At the GGA-PBEsol level, the band of the rock of CH3 bonded to C (the highest in wavenumber of 3 such; one mode per cell) at the reacting site after the step O-HfCl3* + iPrOH → O-HfCl2(OiPr)* + HCl (earlier: HfCl4 binds at O-H and loses Cl as HCl) on (101) surface of α-cristobalite SiO2 with 4.9 Q³ silanols/nm² (1.6 nm² surface cell) (remark: such values missed their lab check in r2SCAN+rVV10; another conformer than in r2SCAN+rVV10; the product may have lower forms) shows a harmonic wavenumber of 1133 cm-1.